VLiO3 (#14), point defect Va_O (q = 0) | r2SCAN+U | net moment change per monovacancy (ΔM_vac): 2 μB